When Mg<sub>4</sub>HgSTe<sub>4</sub> [No. 160] (on the lattice of Cd4HgSTe4) is calculated with r²SCAN (remark: without LO-TO splitting), the highest optical phonon frequency at Γ is 344 cm^-1. When PdP<sub>2</sub> [No. 15] (on the lattice of NiP2) is calculated with HSEsol, the computed lowest direct band-gap energy E<sub>dir</sub> is 1.238 eV. When RbAlPH [No. 186] is calculated with PET-OMat-S (machine-learned potential), the elastic constant C<sub>44</sub> is 20.76 GPa, the Poisson's ratio (Voigt–Reuss–Hill average) is 0.229, the speed of sound (longitudinal, polycrystalline) is 4.948 km s⁻¹, the transverse wave speed c<sub>T</sub> in a polycrystalline solid is 2.934 km s⁻¹ and the θ<sub>D</sub>^el is 344.5 K. When TaSiAs [No. 129] is calculated with r²SCAN, the ρ<sub>0</sub> × λ (∥ c) is 28.27 10⁻¹⁶ Ω m². When Y<sub>3</sub>ScAu<sub>4</sub> [No. 123] is calculated with PET-OMat-S (machine-learned potential), the volume per atom is 22.4 Å³ per atom. We ran r²SCAN on Hg2Zn3S4Se [Imm2] and found that its directional harmonic mean hole mass ⟨1/m<sub>h</sub>*⟩⁻¹ is 0.282 m0. When KNa<sub>2</sub>BiBr<sub>6</sub> [No. 146] is calculated with r2SCAN+D3(BJ)-ATM, the volume per atom is 33.0 Å³ per atom. We ran BEEF-vdW on TiTa<sub>2</sub>VC<sub>3</sub> [No. 160] and found that its DOS within ~0.2 eV of E<sub>F</sub> is 0.653 states/eV per atom.